When tetragonal Rb2TiH5 (P4/mmm, #123) is calculated with SevenNet-l3i5 (machine-learned potential), the arithmetic mean of the Voigt and Reuss shear moduli is 10.18 GPa, the E_VRH is 24.51 GPa, the C11 is 24.53 GPa, the C12 is 1.46 GPa, the C13 is 5.98 GPa and the C33 is 63.08 GPa.